Bi2Sb2STe5 (space group Pm, monoclinic), nanosheet, 1 layer
functional: DFT (LDA)
remark: doubtful
ionization energy: 5.57 eV

Pa4S7O (space group P-43m, cubic)
functional: MACE-MPA-0 (machine-learned potential)
volume per atom: 21.9 A^3/atom